formula	symmetry	functional	magnetic moment per atom [Bohr magnetons per atom]
ThMn₂Ni₃	Cmmm, orthorhombic	r²SCAN	0.00
GaSnNO₄	P2₁, monoclinic	r2SCAN+rVV10	0.00